Calculated properties

substitutional Cl at the O site in amorphous InGaZnO4 quenched at 270 K/ps (mean over sites) was studied in HSE06 (remark: a learned potential made the glass; not checked against measurements), where its Fermi level, counted upwards from the conduction band minimum, at which the ion takes two electrons and parts into a neutral O vacancy and a distant ion (charge +1) equals 0.42 eV. Within HSE06 (relaxed in HSE06), chlorine substituting for oxygen in amorphous gallium zinc oxide with Ga:Zn = 1:1 (at an O site originally bonded to Ga at 1.85 Å, Ga at 1.89 Å, Zn at 1.97 Å) (remark: a learned potential made the glass; not checked against measurements; one site in one model) is found to have a Fermi level, counted upwards from the conduction band minimum, at which the ion takes two electrons and parts into a neutral O vacancy and a distant ion (charge +1) of -0.08 eV. Within HSE06 (relaxed in HSE06), fluorine substituting for oxygen in amorphous gallium zinc oxide with Ga:Zn = 1:2 (at an O site originally bonded to Ga at 1.86 Å, Ga at 1.88 Å, Zn at 1.96 Å) (remark: a learned potential made the glass; not checked against measurements; one site in one model) is found to have a Fermi level, counted upwards from the conduction band minimum, at which the ion takes two electrons and parts into a neutral O vacancy and a distant ion (charge +1) of 0.16 eV. fluorine substituting for oxygen in amorphous indium gallium oxide with In:Ga = 1:1 (at an O site originally bonded to Ga at 1.84 Å, Ga at 1.85 Å, In at 2.18 Å) was studied in HSE06 (relaxed in HSE06) (remark: a learned potential made the glass; not checked against measurements; one site in one model), where its Fermi level, counted upwards from the conduction band minimum, at which the ion takes two electrons and parts into a neutral O vacancy and a distant ion (charge +1) equals 0.41 eV.